Calculated properties

With ωB97M-V/SMD//B3LYP-D4 with no outer waters, we obtain for the aqueous conversion of [VCl2(OH)(H2O)3] (octahedral, triplet) to [VCl2(OH)(H2O)2] (trigonal bipyramidal, triplet) (balanced by liquid water) (remark: not checked against measurements) a standard ΔG at 25 °C of 14.4 kJ mol⁻¹.
With LC-ωPBE-D3(BJ)/SMD//B3LYP-D4 with no outer waters, we obtain for the aqueous conversion of [Fe(C2H5NO2)(OH)(H2O)4]²⁺ (octahedral, sextet, ligand bound by 1 carboxyl O, protonated at amine N) to [Fe(C2H5NO2)(OH)(H2O)3]²⁺ (octahedral, sextet, ligand bound by 2 carboxyl O, protonated at amine N) (balanced by liquid water; ligand, in any protonation state: glycinate) (remark: not checked against measurements) a standard ΔG at 25 °C of 8.8 kJ mol⁻¹.
With r2SCAN-D4/SMD//B3LYP-D4 with no outer waters, we obtain for the aqueous conversion of [In(C4H4O6)(OH)(H2O)2] (distorted octahedral, singlet, ligand bound by 1 alcohol OH and 2 carboxyl O, protonated at alcohol O and coordinated alcohol O) to [In(C4H4O6)(OH)(H2O)3] (octahedral, singlet, ligand bound by 1 alcohol OH and 1 carboxyl O, protonated at alcohol O and coordinated alcohol O) (balanced by liquid water; ligand, in any protonation state: L-tartrate) (remark: not checked against measurements) a standard ΔG at 25 °C of 6.1 kJ mol⁻¹.
With PBE0-D3(BJ)/SMD//B3LYP-D4 with no outer waters, we obtain for the aqueous conversion of [Zn(H2NSO3)(H2O)5]⁺ (octahedral, singlet, ligand bound by 1 amide N) to [Zn(H2NSO3)(H2O)4]⁺ (trigonal bipyramidal, singlet, ligand bound by 1 amide N) (balanced by liquid water; ligand, in any protonation state: sulfamate) (remark: not checked against measurements) a standard ΔG at 25 °C of 11.6 kJ mol⁻¹.
With PBE0-D3(BJ)/SMD//B3LYP-D4 with no outer waters, we obtain for the aqueous conversion of [MoO2F2(OH)]⁻ (distorted trigonal bipyramidal, singlet) to [MoO2F2(OH)(H2O)]⁻ (octahedral, singlet) (balanced by liquid water) (remark: not checked against measurements) a standard ΔG at 25 °C of 9.1 kJ mol⁻¹.
Calculations on the aqueous conversion of [Ce(NH2OH)(H2O)7]³⁺ (dodecahedral, doublet, ligand bound by 1 O on N, protonated at amine N) to [Ce(NH2OH)(H2O)6]³⁺ (capped trigonal prismatic, doublet, ligand bound by 1 O on N, protonated at amine N) (balanced by liquid water; ligand, in any protonation state: hydroxylamine) with r2SCAN-D4/SMD//B3LYP-D4 with no outer waters (remark: not checked against measurements; Ce's f orbital was held fixed, which can move it by several kJ/mol) yield a standard ΔG at 25 °C of 5.4 kJ mol⁻¹.
With LC-ωPBE-D3(BJ)/SMD//B3LYP-D4 with no outer waters, we obtain for the aqueous conversion of [Zn(C7H6N2)(H2O)5]²⁺ (octahedral, singlet, ligand bound by 1 ring N, protonated at ring N) to [Zn(C7H6N2)(H2O)3]²⁺ (tetrahedral, singlet, ligand bound by 1 ring N, protonated at ring N) (balanced by liquid water; ligand, in any protonation state: benzimidazole) (remark: not checked against measurements) a standard ΔG at 25 °C of 4.6 kJ mol⁻¹.
With ωB97M-V/SMD//B3LYP-D4 with no outer waters, we obtain for the aqueous conversion of [TaO(C2HO4)(C2O4)(H2O)2] (pentagonal bipyramidal, singlet, ligand bound by 4 carboxyl O, protonated at carboxyl O) to [Ta(C2O4)2(OH)(H2O)] (octahedral, singlet, ligand bound by 4 carboxyl O) (balanced by liquid water; ligand, in any protonation state: oxalate) (remark: not checked against measurements) a standard ΔG at 25 °C of 1.6 kJ mol⁻¹.
With PBE0-D3(BJ)/SMD//B3LYP-D4 with no outer waters, we obtain for the aqueous conversion of [TiO(NH3)(H2O)4]²⁺ (octahedral, singlet) to [Ti(NH3)(OH)2(H2O)3]²⁺ (octahedral, singlet) (balanced by liquid water) (remark: not checked against measurements) a standard ΔG at 25 °C of 6.0 kJ mol⁻¹.
Calculations on the aqueous conversion of [WO2(C3H3O4)2(H2O)] (distorted octahedral, singlet, ligand bound by 3 carboxyl O, protonated at carboxyl O ×2) to [WO(C3H2O4)(C3H3O4)(OH)] (octahedral, singlet, ligand bound by 4 carboxyl O, protonated at carboxyl O) (balanced by liquid water; ligand, in any protonation state: malonate) with LC-ωPBE-D3(BJ)/SMD//B3LYP-D4 with no outer waters (remark: not checked against measurements) yield a standard ΔG at 25 °C of -7.8 kJ mol⁻¹.
With r2SCAN-D4/SMD//B3LYP-D4 with no outer waters, we obtain for the aqueous conversion of [PbCl(H2O)3]⁺ (distorted seesaw, singlet) to [PbCl(H2O)4]⁺ (square pyramidal, singlet) (balanced by liquid water) (remark: not checked against measurements) a standard ΔG at 25 °C of 5.3 kJ mol⁻¹.
Calculations on the aqueous conversion of [Cr(H2O)6]²⁺ (octahedral, quintet) to [Cr(H2O)5]²⁺ (square pyramidal, quintet) (balanced by liquid water) with LC-ωPBE-D3(BJ)/SMD//B3LYP-D4 with no outer waters (remark: not checked against measurements) yield a standard ΔG at 25 °C of -1.3 kJ mol⁻¹.
With PBE0-D3(BJ)/SMD//B3LYP-D4 with no outer waters, we obtain for the aqueous conversion of [Zr(C2H4NO2)(OH)3(H2O)] (distorted octahedral, singlet, ligand bound by 1 O on N and 1 carbonyl O, protonated at amide N) to [Zr(C2H4NO2)(OH)3] (trigonal bipyramidal, singlet, ligand bound by 1 O on N and 1 carbonyl O, protonated at amide N) (balanced by liquid water; ligand, in any protonation state: acetohydroxamate) (remark: not checked against measurements) a standard ΔG at 25 °C of 9.3 kJ mol⁻¹.
With LC-ωPBE-D3(BJ)/SMD//B3LYP-D4 with no outer waters, we obtain for the aqueous conversion of [Ru(C6H5O7)(OH)(H2O)2]⁻ (octahedral, doublet, ligand bound by 1 alcohol O and 2 carboxyl O, protonated at carboxyl O) to [Ru(C6H5O7)(OH)(H2O)2]⁻ (octahedral, doublet, ligand bound by 1 alcohol OH and 2 carboxyl O, protonated at coordinated alcohol O) (ligand, in any protonation state: citrate) (remark: not checked against measurements) a standard ΔG at 25 °C of 10.9 kJ mol⁻¹.
With LC-ωPBE-D3(BJ)/SMD//B3LYP-D4 with no outer waters, we obtain for the aqueous conversion of [In(NH3)3(H2O)3]³⁺ (octahedral, singlet) to [In(NH3)3(H2O)2]³⁺ (trigonal bipyramidal, singlet) (balanced by liquid water) (remark: not checked against measurements) a standard ΔG at 25 °C of 15.4 kJ mol⁻¹.
Calculations on the aqueous conversion of [Ni(C6H4O2)2(H2O)2]²⁻ (octahedral, triplet, ligand bound by 4 phenolic O) to [Ni(C6H4O2)2]²⁻ (tetrahedral, triplet, ligand bound by 4 phenolic O) (balanced by liquid water; ligand, in any protonation state: catecholate) with r2SCAN-D4/SMD//B3LYP-D4 with no outer waters (remark: not checked against measurements) yield a standard ΔG at 25 °C of 3.8 kJ mol⁻¹.
With r2SCAN-D4/SMD//B3LYP-D4 with no outer waters, we obtain for the aqueous conversion of [MoO2(H2PO4)2(OH)(H2O)]⁻ (distorted octahedral, singlet, ligand bound by 2 phosphoryl O, protonated at phosphoryl O ×4) to [MoO2(HPO4)(H3PO4)(OH)]⁻ (octahedral, singlet, ligand bound by 3 phosphoryl O, protonated at phosphoryl O ×4) (balanced by liquid water; ligand, in any protonation state: phosphate) (remark: not checked against measurements) a standard ΔG at 25 °C of -6.0 kJ mol⁻¹.
Calculations on the aqueous conversion of [Ga(C6H5O2)(H2O)4]²⁺ (octahedral, singlet, ligand bound by 1 phenolic O and 1 phenolic OH, protonated at coordinated phenolic O) to [Ga(C6H5O2)(H2O)5]²⁺ (octahedral, singlet, ligand bound by 1 phenolic O, protonated at phenolic O) (balanced by liquid water; ligand, in any protonation state: catecholate) with PBE0-D3(BJ)/SMD//B3LYP-D4 with no outer waters (remark: not checked against measurements) yield a standard ΔG at 25 °C of 3.8 kJ mol⁻¹.
Calculations on the aqueous conversion of [B(OH)4]⁻ (tetrahedral, singlet) to [BO(OH)2]⁻ (trigonal planar, singlet) (balanced by liquid water) with r2SCAN-D4/SMD//B3LYP-D4 with no outer waters (remark: not checked against measurements) yield a standard ΔG at 25 °C of 9.7 kJ mol⁻¹.
With ωB97M-V/SMD//B3LYP-D4 with no outer waters, we obtain for the aqueous conversion of [In(C3H4N2)(OH)(H2O)4]²⁺ (octahedral, singlet, ligand bound by 1 ring N, protonated at ring N) to [In(C3H4N2)(OH)(H2O)5]²⁺ (pentagonal bipyramidal, singlet, ligand bound by 1 ring N, protonated at ring N) (balanced by liquid water; ligand, in any protonation state: pyrazole) (remark: not checked against measurements) a standard ΔG at 25 °C of 16.6 kJ mol⁻¹.
With PBE0-D3(BJ)/SMD//B3LYP-D4 with no outer waters, we obtain for the aqueous conversion of [Sb(C6H6O7)(OH)] (distorted seesaw, singlet, ligand bound by 1 alcohol O and 2 carboxyl O, protonated at carboxyl O ×2) to [Sb(C6H5O7)(H2O)] (seesaw, singlet, ligand bound by 1 alcohol O and 2 carboxyl O, protonated at carboxyl O) (balanced by liquid water; ligand, in any protonation state: citrate) (remark: not checked against measurements) a standard ΔG at 25 °C of 5.4 kJ mol⁻¹.
With LC-ωPBE-D3(BJ)/SMD//B3LYP-D4 with no outer waters, we obtain for the aqueous conversion of [Mn(C6H4O2)(H2O)4] (octahedral, sextet, ligand bound by 2 phenolic O) to [Mn(C6H4O2)(H2O)3] (trigonal bipyramidal, sextet, ligand bound by 2 phenolic O) (balanced by liquid water; ligand, in any protonation state: catecholate) (remark: not checked against measurements) a standard ΔG at 25 °C of -0.7 kJ mol⁻¹.
With LC-ωPBE-D3(BJ)/SMD//B3LYP-D4 with no outer waters, we obtain for the aqueous conversion of [WO(C3H4O3)(OH)2(H2O)] (distorted octahedral, singlet, ligand bound by 1 alcohol O and 1 carboxyl O) to [WO(C3H4O3)(OH)2] (square pyramidal, singlet, ligand bound by 1 alcohol O and 1 carboxyl O) (balanced by liquid water; ligand, in any protonation state: L-lactate) (remark: not checked against measurements) a standard ΔG at 25 °C of 11.1 kJ mol⁻¹.
Calculations on the aqueous conversion of [Ru(C6H5O7)(OH)(H2O)2]⁻ (octahedral, doublet, ligand bound by 1 alcohol O and 2 carboxyl O, protonated at carboxyl O) to [Ru(C6H4O7)(H2O)3]⁻ (octahedral, doublet, ligand bound by 1 alcohol O and 2 carboxyl O) (balanced by liquid water; ligand, in any protonation state: citrate) with r2SCAN-D4/SMD//B3LYP-D4 with no outer waters (remark: not checked against measurements) yield a standard ΔG at 25 °C of 16.9 kJ mol⁻¹.
Calculations on the aqueous conversion of [Co(C3H4N2)(H2O)5]²⁺ (octahedral, quartet, ligand bound by 1 ring N, protonated at ring N) to [Co(C3H4N2)(H2O)4]²⁺ (trigonal bipyramidal, quartet, ligand bound by 1 ring N, protonated at ring N) (balanced by liquid water; ligand, in any protonation state: imidazole) with PBE0-D3(BJ)/SMD//B3LYP-D4 with no outer waters (remark: not checked against measurements) yield a standard ΔG at 25 °C of 17.9 kJ mol⁻¹.
Calculations on the aqueous conversion of [MoF4(OH)2]²⁻ (octahedral, triplet) to [MoOF4(H2O)]²⁻ (octahedral, singlet) (balanced by liquid water) with PBE0-D3(BJ)/SMD//B3LYP-D4 with no outer waters (remark: not checked against measurements) yield a standard ΔG at 25 °C of 90.2 kJ mol⁻¹.
With ωB97M-V/SMD//B3LYP-D4 with 12 explicit outer waters and a learned potential's vibrations, we obtain for the aqueous conversion of [CoCl2(OH)(H2O)3] (octahedral, singlet) to [CoCl2(OH)(H2O)2] (trigonal bipyramidal, quintet) (balanced by liquid water) (remark: not checked against measurements; unsure by about 10 kJ/mol; a species often fell apart among outer waters) a standard ΔG at 25 °C of 8.0 kJ mol⁻¹.
With LC-ωPBE-D3(BJ)/SMD//B3LYP-D4 with no outer waters, we obtain for the aqueous conversion of [WO(O2)(OH)2(H2O)2] (distorted pentagonal bipyramidal, singlet, ligand bound by 2 O) to [WO(O2)(OH)2(H2O)] (octahedral, singlet, ligand bound by 2 O) (balanced by liquid water; ligand, in any protonation state: peroxide) (remark: not checked against measurements) a standard ΔG at 25 °C of 1.6 kJ mol⁻¹.
With LC-ωPBE-D3(BJ)/SMD//B3LYP-D4 with no outer waters, we obtain for the aqueous conversion of [VO(C6H5O2)(OH)2] (tetrahedral, singlet, ligand bound by 1 phenolic O, protonated at phenolic O) to [VO(C6H5O2)(OH)2(H2O)] (trigonal bipyramidal, singlet, ligand bound by 1 phenolic O, protonated at phenolic O) (balanced by liquid water; ligand, in any protonation state: catecholate) (remark: not checked against measurements) a standard ΔG at 25 °C of 11.4 kJ mol⁻¹.
With LC-ωPBE-D3(BJ)/SMD//B3LYP-D4 with no outer waters, we obtain for the aqueous conversion of [Bi(NH2OH)(H2O)7]³⁺ (dodecahedral, singlet, ligand bound by 1 O on N, protonated at amine N) to [Bi(NH2OH)(H2O)6]³⁺ (pentagonal bipyramidal, singlet, ligand bound by 1 O on N, protonated at amine N) (balanced by liquid water; ligand, in any protonation state: hydroxylamine) (remark: not checked against measurements) a standard ΔG at 25 °C of 3.9 kJ mol⁻¹.
Calculations on the aqueous conversion of [WO2(C2O4)(OH)(H2O)]⁻ (distorted octahedral, singlet, ligand bound by 2 carboxyl O) to [WO2(C2O4)(OH)]⁻ (trigonal bipyramidal, singlet, ligand bound by 2 carboxyl O) (balanced by liquid water; ligand, in any protonation state: oxalate) with ωB97M-V/SMD//B3LYP-D4 with no outer waters (remark: not checked against measurements) yield a standard ΔG at 25 °C of 8.9 kJ mol⁻¹.
With ωB97M-V/SMD//B3LYP-D4 with no outer waters, we obtain for the aqueous conversion of [WO(O2)2(OH)2]²⁻ (distorted pentagonal bipyramidal, singlet, ligand bound by 4 O) to [WO2(O2)2]²⁻ (pentagonal pyramidal, singlet, ligand bound by 4 O) (balanced by liquid water; ligand, in any protonation state: peroxide) (remark: not checked against measurements) a standard ΔG at 25 °C of -5.8 kJ mol⁻¹.